[r2SCAN+rVV10] Li1 N4 P1 Si1 Zn1 (I4̄): position of the highest-frequency N-14 NQR line = 1.901 MHz